Simulation summary

OH-terminated MgO(111) with a bridging OH density of 13.1 nm⁻², surface Mg atom (bonded to 5 O, and to O of the adsorbate; 1.1 Å below the adsorbate-free surface's top heavy atom; one of 3 alike) beside the adsorbed product of the step OH* + CF3COOH → O2CCF3* + H2O, coverage 1.09 per nm² / PBEsol ΔSCF on r2SCAN+rVV10 geometries (remark: its lab check passed, but had no case like this; its calibration, in a metal, may not carry over; the product may have lower forms) / Mg 2p3/2 core-electron binding energy (CEBE) from the adsorbate-free substrate's vacuum level on a scale anchored to one measured line: 51.75 eV